DFT results

formula  symmetry  theory  remark  onset of direct absorption at 1 per μm [eV]  calculated onset above band gap [eV]  onset of direct absorption at 10 per μm [eV]  direct absorption at 589 nm [per μm]  efficiency of an ideal solar cell 0.5 μm thick by direct absorption [%]
C8H8CuN14O4  P21/c  r2SCAN+rVV10 shifted to the HSE06 gap  -  4.40  0.01  6.64  0.00  0.0
C8H10N14O4  P-1  r2SCAN+rVV10 shifted to the HSE06 gap  -  3.24  0.35  3.34  0.00  2.3
K3IrCl6  P21/c  r2SCAN+rVV10 shifted to the HSE06 gap  -  3.72  0.15  4.12  0.00  0.5
COS  R3m  r2SCAN+rVV10 shifted to the HSE06 gap  -  6.07  0.18  6.07  0.00  0.0
Y3Ge6N11  P4bm  r2SCAN shifted to the HSE06 gap  -  4.32  0.28  4.95  0.00  0.0
Rb2NaIrBr6  P-3m1  r2SCAN+rVV10 shifted to the HSE06 gap  -  3.36  0.32  4.55  0.00  1.9
Lu(HSeO3)(SeO3)·2H2O  P212121  r2SCAN+rVV10 shifted to the HSE06 gap  -  6.26  0.13  6.31  0.00  0.0
SmYNBr3  C2/m  r2SCAN+rVV10 shifted to the HSE06 gap  4f levels left out  3.37  0.59  4.83  0.00  1.3
CaMg3O4  Cmmm  r2SCAN shifted to the HSE06 gap  -  5.87  0.06  6.70  0.00  0.0
Cs3HgCd2F9  P-3m1  r2SCAN shifted to the HSE06 gap  -  5.57  1.48  6.05  0.00  0.0
RbAgBiF5  C2/c  r2SCAN shifted to the HSE06 gap + spin-orbit coupling  -  4.37  0.17  4.70  0.00  0.0
CdMn2O4  I41/amd  r2SCAN+U shifted to the HSE06 gap  -  2.98  0.11  4.56  0.00  4.5